| Compound | Symmetry | Functional | Volume [Å³/atom] |
|---|---|---|---|
| TiVW | P3m1 | r²SCAN | 15 |
| Pb5PoS4 | #71 | r²SCAN+rVV10 | 28 |
| RhCu6Au | P4/mmm | r²SCAN | 13 |
| In6Sn2Bi | #15 | r²SCAN | 28 |